First-principles data

| crystal | case | theory | remark | surface-normal component of the infrared intensity per cell [km/mol] |
|---|---|---|---|---|
| p(2×2) buckled-dimer reconstruction of clean Si(100) | band of the Si-Cl stretch of Cl bonded to Si (mixed with the motion of the slab's own bonds; one mode per cell) at the reacting site after the step SiMe3Cl → SiMe3* + Cl*, 1.2 nm² surface cell | r²SCAN+rVV10 | not checked against measurements; this method's intensities are noisy on Si and Ge, and weak ones by twofold or more; the product may have lower forms | 14 |
| amorphous SiO<sub>2</sub> with 4.1 OH/nm² | band of the antisymmetric Si-O stretch of O bonded to two Si (mixed with the bend of OH bonded to Si; one mode per cell) at the reacting site before the step O-H* + O-SiMe2(NMe2)* → (O)2SiMe2* + HNMe2 (earlier: SiMe2(NMe2)2 binds at O-H and loses NMe2 as HNMe2), 1.5 nm² surface cell | rev-vdW-DF2 | not checked against measurements; one small patch, and a learned potential made the glass | 240 |